DFT results

formula & system & functional & remark & result \\
\hline
bare rutile SnO2(110) & ordered monolayer of the carboxylic acid C12H25NO2 (R-COOH → RCOO* + H*, R = 11-aminoundecyl, H* on a surface anion), 3.11 molecules per nm², 2 per cell & optB88-vdW on rev-vdW-DF2 geometries & this kind of calculation missed its lab check; sensitive to the slab's thickness; such changes were mostly too negative & coating-induced vacuum level shift without band bending -2.50 eV \\
Si(111), with one OH on each top Si atom & ordered monolayer of the aminosilane C8H21NSi (O-H* + R-SiMe2(NMe2) → O-SiMe2R* + HNMe2, R = butyl), molecules packed at 3.13 per nm², 2 to a cell & BEEF-vdW on rev-vdW-DF2 geometries & this kind of calculation missed its lab check; such changes were mostly too negative & coating-induced vacuum level shift without band bending -0.41 eV \\
bare Ag(111) & ordered monolayer of the amine C12H27N (R-NH2 → RNH2*, R = dodecyl), 3.97 molecules per nm², 2 per cell & rev-vdW-DF2 & this kind of calculation missed its lab check; such changes were mostly too negative & work function shift ΔΦ on coating -2.15 eV \\
clean AlN(10$\bar{1}$0) surface & ordered monolayer of the phosphonic acid C11H23O3P (R-PO(OH)2 → RPO3H* + H*, R = undec-10-enyl, H* on a surface anion), molecules packed at 4.32 per nm², 2 to a cell & BEEF-vdW on rev-vdW-DF2 geometries & this kind of calculation missed its lab check; such changes were mostly too negative; protons moved, so the layer isn't quite the equation's product; the molecules pull a cation off the surface, and may etch it & coating-induced vacuum level shift without band bending -0.84 eV \\
clean rutile GeO$_{2}$ (110) surface & ordered monolayer of the sulfonic acid C18H38O3S (R-SO3H → RSO3* + H*, R = octadecyl, H* on a surface anion), molecules packed at 4.2 per nm², 3 to a cell & rev-vdW-DF2 & this kind of calculation missed its lab check; sensitive to the slab's thickness; such changes were mostly too negative; not every molecule is bonded to the surface; protons moved, so the layer isn't quite the equation's product & coating-induced vacuum level shift without band bending -2.21 eV \\
clean ($\bar{1}$11) surface of monoclinic ZrO$_{2}$ & ordered monolayer of the carboxylic acid C12H22O2 (R-COOH → RCOO* + H*, R = undec-10-enyl, H* on a surface anion), molecules packed at 2.25 per nm², 1 to a cell & BEEF-vdW on rev-vdW-DF2 geometries & this kind of calculation missed its lab check; such changes were mostly too negative & coating-induced vacuum level shift without band bending -1.06 eV \\
bare GaN(10-10) & ordered monolayer of the carboxylic acid C7H5F9O2 (R-COOH → RCOO* + H*, R = 1H,1H,2H,2H-perfluorohexyl, H* on a surface anion), 2.43 molecules per nm², 2 per cell & r2SCAN+rVV10 on rev-vdW-DF2 geometries & this kind of calculation missed its lab check; such changes were mostly too negative & coating-induced vacuum level shift without band bending -0.06 eV \\
pristine Ta-terminated θ-TaN (0001) surface & ordered monolayer of the carboxylic acid C13H26O2 (R-COOH → RCOO* + ½ H2, R = dodecyl), molecules packed at 4.48 per nm², 1 to a cell & optB88-vdW on rev-vdW-DF2 geometries & this kind of calculation missed its lab check; such changes were mostly too negative; noisy by about 0.05 eV; a carboxylate has bent over, and binds through its carbon too & work function shift ΔΦ on coating -2.31 eV \\